Simulation summary

PBEsol predicts that the (010) face of NbW2Mo2 (Fmmm, #69) (6.7 Å film) has a work function of 4.81 eV.
BLYP gives the (10-10) face of hcp palladium (P6_3/mmc, #194) (14.4 Å film) (remark: doubtful) a work function of 4.92 eV. Measurements on Pd (Fm-3m) find a work function of 5.12 eV (given as chemical potential of solid metal).
PBE gives the (11-20) surface of TiWC2 (R-3m) (9.1 Å film) a work function of 4.19 eV.
PBE predicts that the (100) face of TiTa2W3 (P2/m, #10) (11.2 Å film) has a work function of 3.81 eV.
PBEsol gives the (010) face of TaNbAsP (Imm2, #44) (6.9 Å film) a work function of 4.79 eV.
PBEsol gives the (101) face of CrCo2 (I4/mmm, #139) (9.5 Å film) (remark: doubtful) a work function of 4.68 eV.
PBE predicts that the (100) face of cobalt monoboride (Pnma, #62) (12.9 Å film) has a work function of 4.30 eV.
PBE predicts that a (111) thin film of Ni3Fe (about 10 Å thick, with Pd for the outermost Ni) has a work function of 5.05 eV.